Simulation summary

We ran r2SCAN on Mg2Ti5 [C2/m, No. 12] and found that its mean atomic volume is 18.1 Å³ per atom.
When Ge13C3 [R3m, No. 160] is calculated with PBEsol, the E_form is 0.44 eV/atom.
When SnBaCl4 [P4/mmm, No. 123] is calculated with PBEsol, the effective mass of electrons is 0.44 m₀.
We ran PET-OMAD-S (machine-learned potential) on ZnHgCd4Se6 [P3m1, No. 156] (remark: without LO-TO splitting) and found that its highest Γ-point phonon frequency is 217 1/cm.